Computed values

- ZrCoAs [P63mc]: r²SCAN mean atomic volume 15.6 A^3/atom
- CdSeO3 [Pnma, No. 62]: r2SCANh calculated energy band gap 4.59 eV
- CsAg2FeF6 [F-43m]: r2SCAN+U mean atomic volume 16.1 A^3/atom
- WF3 [R-3c, No. 167]: r2SCAN+U+rVV10 heat of formation -2.50 eV/atom
- Sr2IrSi5 [Amm2, No. 38]: r²SCAN heat of formation -0.55 eV/atom
- Cs2FeO4 [Pnma, No. 62]: r2SCAN+U heat of formation -1.42 eV/atom
- Be3H4Cl2 [C2, No. 5]: HSE heat of formation -0.53 eV/atom
- YNiCu4 [P-6m2, No. 187]: r²SCAN shear modulus G 54.8 GPa, E-modulus 144 GPa